Calculations on TiNiAl3 (P3m1) with r²SCAN yield a spectral reflectance at 589 nm of 43.95 %, a 589 nm refractive index of 2.683, an imaginary refractive index (589 nm) of 2.362, a 193 nm refractive index of 1.333 and an imaginary refractive index (193 nm) of 2.615.
Calculations on MnCo2Ga3 (P4/mmm) with PBEsol yield a spectral reflectance at 589 nm of 49.48 %, a 193 nm refractive index of 2.231 and an imaginary refractive index (193 nm) of 3.208.
Calculations on ZrCu2Si (P6_3/mmc) with PBEsol yield a spectral reflectance at 589 nm of 57.77 %, a 589 nm refractive index of 4.139, an imaginary refractive index (589 nm) of 3.576, a 193 nm refractive index of 1.640 and an imaginary refractive index (193 nm) of 2.475.
Calculations on Sr2FeZnO6 (Fm-3m) (under 9 GPa) with r²SCAN yield a spectral reflectance at 589 nm of 41.45 %, a 589 nm refractive index of 3.648, an imaginary refractive index (589 nm) of 1.822, a 193 nm refractive index of 1.259 and an imaginary refractive index (193 nm) of 0.374.
Calculations on Ti3Rh2Cu2Al (Pmm2) with MS-B86bl yield a spectral reflectance at 589 nm of 53.73 %, a 589 nm refractive index of 3.170, an imaginary refractive index (589 nm) of 3.164, a 193 nm refractive index of 1.362 and an imaginary refractive index (193 nm) of 2.127.
Calculations on Ti5Mo4Al (P4/mmm) with PBEsol yield a spectral reflectance at 589 nm of 55.51 %, a 589 nm refractive index of 3.299, an imaginary refractive index (589 nm) of 3.343, a 193 nm refractive index of 0.932 and an imaginary refractive index (193 nm) of 2.591.
Calculations on Ir4ZnGa3 (P4/mmm) with SCAN+rVV10 yield a spectral reflectance at 589 nm of 46.19 %, a 589 nm refractive index of 2.952, an imaginary refractive index (589 nm) of 2.515, a 193 nm refractive index of 2.556 and an imaginary refractive index (193 nm) of 1.579.
Calculations on BaGaP2O8 (C2/m) with PBEsol yield a spectral reflectance at 589 nm of 3.776 %, a 589 nm refractive index of 1.452, an imaginary refractive index (589 nm) of 0.154, a 193 nm refractive index of 2.105 and an imaginary refractive index (193 nm) of 0.084.
With MS-PBEl, we obtain for ZrNi2As2 (I4/mmm) (on the lattice of ZrNi2P2) a spectral reflectance at 589 nm of 55.56 %, a 589 nm refractive index of 2.983, an imaginary refractive index (589 nm) of 3.315, a 193 nm refractive index of 2.203 and an imaginary refractive index (193 nm) of 2.288.
Calculations on B4N2AsSb (P-4m2) with r²SCAN (remark: doubtful) yield a spectral reflectance at 589 nm of 23.46 % and a 589 nm refractive index of 2.856.
With r²SCAN, we obtain for Y2Pt4ZnGa3 (P-4m2) a spectral reflectance at 589 nm of 61.51 %, a 589 nm refractive index of 1.901, an imaginary refractive index (589 nm) of 3.367 and an imaginary refractive index (193 nm) of 1.816.
With r²SCAN, we obtain for Fe4AlSi3 (P4/mmm) (-0.8% equibiaxial strain in (100)) a spectral reflectance at 589 nm of 45.65 %, a 589 nm refractive index of 4.008, an imaginary refractive index (589 nm) of 2.101, a 193 nm refractive index of 3.095 and an imaginary refractive index (193 nm) of 1.743.
Calculations on La3Cu4Al4 (I-43m) (same cell size and shape as La3Cu4Sn4) with PBEsol yield a spectral reflectance at 589 nm of 63.75 %, a 589 nm refractive index of 2.417, an imaginary refractive index (589 nm) of 3.872, a 193 nm refractive index of 0.830 and an imaginary refractive index (193 nm) of 2.014.
Calculations on TaNbNi (P4/nmm) (same cell size and shape as TaNbPd) with PBEsol yield a spectral reflectance at 589 nm of 59.28 %, a 589 nm refractive index of 3.340, an imaginary refractive index (589 nm) of 3.738, a 193 nm refractive index of 0.992 and an imaginary refractive index (193 nm) of 2.533.
In the lab, MgSiO3 (enstatite) at ambient pressure shows a refractive index of 1.65 (approximate average index). Calculations on magnesium metasilicate post-perovskite (Cmcm) (under 4.5 GPa) with HSE06+BSE yield a spectral reflectance at 589 nm of 8.668 % and a 589 nm refractive index of 1.835.
With AM05, we obtain for Zr2Ag5 (I4/mmm) a spectral reflectance at 589 nm of 64.37 %, a 589 nm refractive index of 2.378, an imaginary refractive index (589 nm) of 3.910, a 193 nm refractive index of 1.067 and an imaginary refractive index (193 nm) of 1.600.